Simulation summary

When a film of Pd(111) on MgB₇(011) is calculated with r²SCAN+rVV10 (remark: this method failed a lab check: work of separation), the work of separation is 3.77 J/m².
When a film of cubic La(110) on α-W(110), coincidence cell 2 is calculated with r²SCAN+rVV10, the work of separation is 3.02 J/m², the shortest distance across is 2.85 Å and the contact potential is -2.06 eV.